When P_S in a sheet of CoTeS (1-in-12 replacement) is calculated with r²SCAN, the unit-cell edge length a is 3.390 angstrom, the thickness between the outermost atoms is 2.831 angstrom, the average bond length at the dopant site (3 nearest neighbors) is 2.168 angstrom and the ΔA_atom/A_atom is 1.514 %.

When Hf_Zr in ScZr2Al intermetallic (P4/mmm) (1-in-16 replacement) is calculated with GGA-PBEsol, the unit-cell edge length a is 4.323 angstrom, the cell length c is 4.332 angstrom, the average bond length at the dopant site (12 nearest neighbors) is 3.052 angstrom and the change in average atomic volume is -0.135 %.